DFT (PBEsol) predicts that RuPS (P21/c) has a closest atom–atom distance of 2.238 Å.
r2SCAN meta-GGA gives the (100) surface of red copper oxide (Cu₂O) (Cmcm) (thickness t = 3.7 Å) an E_vac − E_CBM of 4.10 eV. Measurements on Cu2O (cuprite, Pn-3m) find an electron affinity of 3.1 eV (300 K, approximate value).
DFT (PBEsol) predicts that a silicon substitutional on germanium (SiGe) (next to 4 Ge and 4 Hf) in HfAgGe₂ (P4/nmm) (1 out of 16) has a substitutional energy of -0.03 eV.
DFT-LDA predicts that Zr₃S₂Se₄ (C2/m) has a theoretical E_g^dir of 0.399 eV.
r2SCAN-L gives a neutral palladium-on-nickel antisite defect (PdNi) (site 2 of 2) in PdNi₃B₂ (Fmm2) (36-atom simulation cell, with respect to the elemental phases) (remark: doubtful: it includes the strain energy of another functional's geometry) a formation enthalpy of 0.83 eV.
DFT (PBEsol) predicts that the (101̄1) In₆Al₇ surface (R3̄m) (thickness t = 4.8 Å) has an electronic density of states near the Fermi level (within about 0.2 eV) of 0.582 states/eV per atom.
HSE06 hybrid DFT predicts that a (110)-oriented film of TiRu₂Ge (approximately 8 Å thick, with Si on the outermost Ge sites) has an electronic density of states near the Fermi level (within about 0.2 eV) of 0.293 states/eV per atom.
RS-DDH predicts that K₂TlSbCl₆ (R3) has a theoretical largest eigenvalue gap in the neighborhood of the Fermi level of 4.324 eV and a theoretical E_LUMO − E_HOMO of 4.324 eV.
HSE06 hybrid DFT predicts that SrNi₂As₂O₈ (R3̄) has a theoretical largest eigenvalue gap in the neighborhood of the Fermi level of 4.545 eV, a theoretical E_LUMO − E_HOMO of 4.545 eV and a max. atomic spin moment m_s of 1.747 μB.
r2SCAN meta-GGA gives a neutral titanium-on-indium antisite defect (TiIn) in Heusler TiCu₂In (supercell size: 32 atoms) an average displacement of first-nearest-neighbor atoms away from the defect site of -0.063 Å and a largest displacement of a host atom of 0.063 Å.
mTASK gives a (001) film of ScZrBi (about 8 Å thick (on the ordered crystal's own axes), with Lu for the outermost Sc) an electronic density of states near the Fermi level (within about 0.2 eV) of 0.471 states/eV per atom.
r2SCAN meta-GGA gives CoPd₂Ge₅Sb₃ (P1) (remark: doubtful: the cell and its end members may not have kept one structure) a mixing enthalpy with respect to P1̄ CoPd₂Sb₈ and P1̄ CoPd₂Ge₈ of 41.63 meV per atom.
vdW-DF-cx gives the (100) surface of MoRu (C2) (14.0 Å film) a work function of 4.01 eV.
vdW-DF2 gives a neutral copper-on-sulfur antisite defect (CuS) in KCuS (P6₃/mmc) (24-atom simulation cell, with respect to the elemental phases) (remark: doubtful: it includes the strain energy of another functional's geometry) a formation enthalpy of 3.73 eV.
r2SCAN meta-GGA gives Hf₅MoN₆ (P6̄2m) an E_f of -1.62 eV per atom.
HSE06 hybrid DFT predicts that Ti₃Mo₅ (C2/m) has an electronic density of states near the Fermi level (within about 0.2 eV) of 0.782 states/eV per atom.
vdW-DF predicts that an indium substitutional on germanium (InGe) in Cs₂GeSb₂ (C2/c) (1 out of 6) (remark: doubtful: it includes the strain energy of another functional's geometry) has a substitutional energy of -0.04 eV.
HSE06+D3(BJ) predicts that a bromine substitutional on chlorine (BrCl) in yttrium oxide chloride (YOCl) (R3̄m) (1 out of 8) has a theoretical largest eigenvalue gap in the neighborhood of the Fermi level of 5.656 eV and a theoretical E_LUMO − E_HOMO of 5.656 eV.
HSE06 hybrid DFT predicts that the (101) Zr₅AgIn₄ surface (P4/mmm) (thickness t = 9.2 Å) has a work function of 3.66 eV.
DFT (PBEsol) predicts that Ag₃Cu (P4/nmm) has a bulk modulus B_0 of 128 GPa.
HSE06 hybrid DFT predicts that a germanium substitutional on copper (GeCu) in delafossite LaCuO₂ (1 out of 8) has a unit-cell edge length a of 3.846 Å, a c lattice constant of 16.84 Å, a doped-site bond distance d_avg, averaged over the 2 nearest neighbours of 1.835 Å and a per-atom volume change ΔV/V_0 of -0.624 %.
r2SCAN meta-GGA predicts that a germanium substitutional on oxygen (GeO) (site 1 of 3) in ditantalum pentoxide (Ta₂O₅) (Cmmm) (1 out of 20) has a unit-cell edge length a of 3.834 Å, a unit-cell parameter b of 13.06 Å, a c lattice constant of 3.980 Å, a doped-site bond distance d_avg, averaged over the 2 nearest neighbours of 1.899 Å and a per-atom volume change ΔV/V_0 of 3.251 %.
DFT (PBEsol) gives SrInN (P4/nmm) a V/N of 20.3 Å³ per atom.
DFT (PBEsol) predicts that a germanium substitutional on lead (GePb) in a sheet of PbFAt (1 out of 8) has a substitutional energy of 1.24 eV.